Calculated properties

At the DFT-r2SCAN level, barium substituting for hafnium adjacent to carbon substituting for oxygen in monoclinic HfO$_{2}$ (P2$_{1}$/c) (charge +2, on the O site with 3 Hf at 2.04 to 2.14 Å) shows a Bader charge of one O atom 3.5 Å from the defect center of -1.28 e, a Bader charge of one O atom 3.6 Å from the defect center of -1.33 e, a Bader charge of one O atom 4.0 Å from the defect center of -1.35 e, a Bader charge of one O atom 4.2 Å from the defect center of -1.34 e, a Bader charge of one O atom 4.5 Å from the defect center of -1.31 e and a Bader charge of one O atom 4.6 Å from the defect center of -1.32 e. According to r2SCAN+rVV10, the band of the O-H stretch of hydrogen-bonded OH bonded to two Zr (3 modes per cell) at the reacting site before the step O-H* + MoO2Cl2 → O-MoO2Cl* + HCl on hydroxylated monoclinic ZrO2(001), with 7.5 bridging OH per nm² (1.1 nm² cell) (remark: such values missed their lab check in r2SCAN+rVV10; rough for a hydrogen-bonded group) has a fundamental frequency in the Morse oscillator model of 3327 1/cm. At the level of a mean-field microkinetic model on optB88-vdW//rev-vdW-DF2 (worse than guessing on published processes), thermal ALD of Cu on Cu(111) from Cu(dmap)2, then O2 (doses: 10 Pa for 2 s then 100 Pa for 10 s, with 5 s purges, dmap: 1-dimethylamino-2-propoxide) (remark: this model missed its lab check; deposition by the precursor itself is probably false at low temperatures; the growth of metal is probably false, as such processes give oxides; the precursor already loosens a ligand as it lands; the model has no sink for the precursor's carbon, so any that stays limits growth; saturation is unsure, as dense layers rebuild the surface; no growth of Cu, with solid CuO favoured; that may be false, as this functional puts deposition too far uphill) shows a net areal density of Cu atoms added per cycle at 100 °C of 0.00 atoms/nm². At the transition-state theory with Eckart tunneling on PW6B95-D3(BJ)//ωB97X-D3(BJ) level, the gas-phase protolysis SiHCl2OCH3 + CH3OH → SiCl2(OCH3)2 + H2 (remark: the same calculation in ωB97M-V missed its lab check on rates) shows a log10 of the bimolecular rate constant in cm³/(molecule·s) at 100 °C (high-pressure limit) of -30.7, a log10 of the bimolecular rate constant in cm³/(molecule·s) at 200 °C (high-pressure limit) of -27.4, a log10 of the bimolecular rate constant in cm³/(molecule·s) at 300 °C (high-pressure limit) of -25.2 and a log10 of the bimolecular rate constant in cm³/(molecule·s) at 400 °C (high-pressure limit) of -23.7. According to DFT-HSE06, Al_Hf in an amorphous-HfO$_{2}$ stack with TiN(001) electrodes on both sides (3.2 Å from the electrode's outer plane at interface 1, in the amorphous HfO2, at a site bonded to 1 N + 5 O, 8.6×10¹³ per cm²) (remark: one site in one model; the defect moves or rebonds away from this site) has a Bader electron transfer from the defect to the electrode of -0.49 and a QTAIM atomic charge of Al of 2.57 e. According to DFT-HSE06, interstitial Ti in wurtzite BeO (P63mc) (in the lowest form on its migration path) (remark: the supercell may bias an open shell's anisotropy; not checked against measurements) has a P$_{min}$ (q = +2, E$_{F}$ at VBM), lowest principal value of the elastic dipole tensor P$_{ij}$ (P > 0 for expansion) of 24.9 eV, a middle eigenvalue of the elastic dipole tensor, charge state +2, E$_{F}$ at the valence band maximum (positive for lattice expansion) of 25.3 eV and a highest principal component of the elastic dipole tensor, P$_{max}$ (charge state +2, Fermi level at the valence band maximum, positive for expansion of the host) of 32.0 eV. At the DFT-PBEsol level, the band of the antisymmetric Si-O stretch of O bonded to Ga and Si (mixed with the Ga-O stretch of O bonded to Ga and Si; one mode per cell) at the reacting site after the step O-H* + O-SiH3* → (O)2SiH2* + H2 (earlier: SiH3(NiPr2) binds at O-H and loses NiPr2 as HNiPr2) on amorphous InGaZnO4 with 6.9 OH per nm² (1.2 nm² cell) (remark: one small patch, and a learned potential made the glass; the product may have lower forms) shows a mean length of the bonds involved in the stretch of 1.641 Å. At the PBE0-D3(BJ)/SMD//B3LYP-D4 level, the Si(SiH$_{3}$)$_{2}$(OH)-H cluster (silicon model) with its Si-H bond oxidized by H$_{2}$O$_{2}$ and HCl in aqueous solution (3 further explicit waters, etchant at 1 mol/L, its parts already together, multistep oxidation) (remark: this method missed its lab check) shows a product-complex free energy at 25 °C, referenced to the free reactants of -427.0 kJ/mol. At the DFT-HSE06 level, interstitial As in GaAl3P4 (P-43m) (an ordered alloy) (remark: a charge may not be stable; a lower state may be missing; the guest may have taken a host atom's site; a further charge may be stable; this method missed its lab check) shows a highest stable charge state of 4 e. According to PBEsol ΔSCF on r2SCAN+rVV10 geometries, an As atom (bonded to 3 H, and to W of the surface) of intact adsorbed AsH3 on bare W(110) surface (coverage 0.88 per nm²) (remark: its lab check passed, but had no case like this; its calibration, in a metal, may not carry over; at best metastable, as a reacted form is lower) has an As 3d5/2 BE (vs. E$_{F}$, one-point calibration to experiment) of 42.36 eV. At the DFT-r2SCAN level, aluminum substituting for yttrium adjacent to fluorine substituting for oxygen in bixbyite Y$_{2}$O$_{3}$ (charge -1, on the Y site with 6 O at 2.25 to 2.33 Å) (remark: such values missed their lab check) shows an initial-state chemical shift of the oxygen 1s binding energy, referenced to the perfect lattice, for the atom with the higher value of 2 distinct kinds lying 3.8 Å from the centre of the defect of -0.08 eV, an O 1s XPS binding energy shift from the pristine host (initial-state approximation, one atom 4.1 Å away from the defect center) of -0.10 eV, an O 1s XPS binding energy shift from the pristine host (initial-state approximation, one atom 4.8 Å away from the defect center) of -0.35 eV, an O 1s XPS binding energy shift from the pristine host (initial-state approximation, one atom 4.9 Å away from the defect center) of -0.36 eV and an O 1s XPS binding energy shift from the pristine host (initial-state approximation, one atom 5.1 Å away from the defect center) of -0.39 eV. At the r2SCAN on r2SCAN+rVV10 geometries level, a Mo atom (in F6Mo; bonded to 6 F, and to O of the surface) of reacted MoF6 (turned into F6MoO (with O from the slab, on Ga)) on GaN(0001) with 0.75 ML OH and 0.25 ML H$_{2}$O together capping every top Ga atom (coverage 0.95 per nm²) (remark: the slab has an unscreened polarization field; the surface is metastable, as it has a lower form; other products may be lower) shows a ground-state Bader charge of Mo of 3.02 e. According to r2SCAN ΔSCF on HSE06 geometries, a Hf atom (bonded to 5 O at 1.95 to 2.12 Å; 4.5 Å from the defect's centre; 1.3 Å into the amorphous HfO2 from the interface) at an O vacancy with added H (charge +3; 0.9 Å into the amorphous HfO2 from the interface) in a stack of bilayer of a-HfO$_{2}$ on top of a-SiO$_{2}$ (remark: atoms' shifts narrowly missed their lab check; one small model of the interface; includes a wider rearrangement of the stack; atoms move off their sites; the passivant doesn't stay bonded at the defect; the frozen core made Hf's shifts 21% too large in test molecules) has a Hf 4f core-level shift relative to the same atom in the defect-free structure of 1.14 eV. At the harmonic transition-state theory on r2SCAN+rVV10//rev-vdW-DF2 level, the reaction SiH3CH3* → CH3* + SiH3* on Si-terminated Mo3Si(110) precovered with 7.4 Br per nm² (1.35 nm² cell) (remark: the same calculation in rev-vdW-DF2 missed its lab check on clean surfaces' barriers) shows a log10 k$_{fwd}$ (s⁻¹) at 200 °C of -3.4, a log10 k$_{fwd}$ (s⁻¹) at 300 °C of -1.2, a log10 k$_{fwd}$ (s⁻¹) at 400 °C of 0.4 and a log₁₀ of the reaction probability per gas-surface collision at 300 °C, without blocking by the layer of -14.0. According to ωB97M-V/SMD//B3LYP-D4, the aqueous cleavage of the Si-H bond of Si-H on the dimer of a nine-atom cage cut from Si(100) and capped with H (a cluster model of silicon) by F⁻ with NH4⁺ (3 further explicit waters, etchant at 1 mol/L, its parts already together, associative path) (remark: this method missed its lab check) has an in vacuo electronic energy contribution to the free energy of activation at 25 °C of 28.0 kJ/mol, a continuum solvation component of the Gibbs free energy barrier at 25 °C of 55.9 kJ/mol, a ΔZPVE term in ΔG‡ (25 °C) of -13.7 kJ/mol, a thermal enthalpy part of the Gibbs energy barrier at 25 °C of 3.3 kJ/mol and an entropy correction (-TΔS) to the Gibbs activation energy at 25 °C of 47.8 kJ/mol. According to DFT-HSE06, interstitial O near the a-Hf$_{0.5}$Zr$_{0.5}$O$_{2}$/a-SiO$_{2}$ interface (5.8 Å into the amorphous Hf0.5Zr0.5O2 from interface 2, bonded to 2 O at charge +2, bonded to 1 Hf + 2 Zr at charge -2) (remark: one site in one model) has a net spin moment, q = 0 of 0.00 Bohr magnetons, a shortest interatomic distance from the O atom to a bonded neighbor, O, charge state 0 of 1.421 Å and an IAO charge on the oxygen atom (q = 0) of -0.42 e.